reaction Ru(acac)3* → Ru(CH3C(O)CHC(CH2)O)(acac)2* + H* on Ru(0001) precovered with 23.9 B per nm², 1.59 nm² cell, acac: acetylacetonate
functional: rev-vdW-DF2
remark: this method missed its lab check on clean surfaces' barriers; the surface itself rearranges; the layer rearranges into a lower form than its reference; the search may have missed a lower arrangement of the layer
activation energy from the adsorbed reactant: 1.21 eV
transition-state energy referenced to the vapour-phase reactant: -0.72 eV
difference in gas-referenced transition-state energy between the covered and clean surfaces (covered − clean): 2.35 eV